{"compound": "a-SiO2/largely crystalline HfO2 with a layer of (V,La)O_x, V:La = 75:25", "method": "r2SCAN", "remark": "a learned potential made the glass", "threshold voltage shift ΔV_th [V]": -0.343, "thickness increment Δt [Å]": 3.464, "excess energy per cation over the crystalline oxide [eV]": -0.419}
{"compound": "a-SiO2/largely crystalline HfO2 with a layer of (W,Zr)O_x, W:Zr = 50:50", "method": "r2SCAN", "remark": "a learned potential made the glass", "threshold voltage shift ΔV_th [V]": -0.053, "thickness increment Δt [Å]": 3.527, "excess energy per cation over the crystalline oxide [eV]": 0.253}
{"compound": "a-SiO2/largely crystalline HfO2 with a layer of (Dy,Y)O_x, Dy:Y = 50:50", "method": "r2SCAN", "remark": "a learned potential made the glass", "threshold voltage shift ΔV_th [V]": -0.301, "thickness increment Δt [Å]": 2.573, "excess energy per cation over the crystalline oxide [eV]": -0.036}
{"compound": "a-SiO2/largely crystalline HfO2 with a layer of (Pm,Ce)O_x, Pm:Ce = 75:25", "method": "r2SCAN", "remark": "a learned potential made the glass", "threshold voltage shift ΔV_th [V]": -0.546, "thickness increment Δt [Å]": 2.714, "excess energy per cation over the crystalline oxide [eV]": -0.114}
{"compound": "a-SiO2/largely crystalline HfO2 with a layer of (Ba,B)O_x, Ba:B = 75:25", "method": "r2SCAN", "remark": "a learned potential made the glass", "threshold voltage shift ΔV_th [V]": -1.201, "thickness increment Δt [Å]": 2.842, "excess energy per cation over the crystalline oxide [eV]": -1.314}
{"compound": "a-SiO2/largely crystalline HfO2 with a layer of (Th,Ge)O_x, Th:Ge = 75:25", "method": "r2SCAN", "remark": "a learned potential made the glass", "threshold voltage shift ΔV_th [V]": -0.305, "thickness increment Δt [Å]": 3.095, "excess energy per cation over the crystalline oxide [eV]": 0.532}
{"compound": "amorphous SiO2/largely crystalline HfO2 with an oxide layer of 75% Sr and 25% Al", "method": "r2SCAN", "remark": "a learned potential made the glass", "threshold voltage shift ΔV_th [V]": -0.864, "thickness increment Δt [Å]": 2.360, "excess energy per cation over the crystalline oxide [eV]": -0.850}
{"compound": "a-SiO2/largely crystalline HfO2 with a layer of (Dy,Mg)O_x, Dy:Mg = 50:50", "method": "r2SCAN", "remark": "a learned potential made the glass", "threshold voltage shift ΔV_th [V]": -0.388, "thickness increment Δt [Å]": 2.020, "excess energy per cation over the crystalline oxide [eV]": 0.028}
{"compound": "a-SiO2/largely crystalline HfO2 with a layer of (Mg,Sm)O_x, Mg:Sm = 50:50", "method": "r2SCAN", "remark": "a learned potential made the glass", "threshold voltage shift ΔV_th [V]": -0.436, "thickness increment Δt [Å]": 2.145, "excess energy per cation over the crystalline oxide [eV]": -0.046}
{"compound": "a-SiO2/largely crystalline HfO2 with a layer of (Ca,La)O_x, Ca:La = 50:50", "method": "r2SCAN", "remark": "a learned potential made the glass", "threshold voltage shift ΔV_th [V]": -0.722, "thickness increment Δt [Å]": 2.471, "excess energy per cation over the crystalline oxide [eV]": -0.635}
{"compound": "amorphous SiO2/largely crystalline HfO2 with an oxide layer of 75% Lu and 25% P", "method": "r2SCAN", "remark": "a learned potential made the glass", "threshold voltage shift ΔV_th [V]": -0.301, "thickness increment Δt [Å]": 2.858, "excess energy per cation over the crystalline oxide [eV]": -0.124}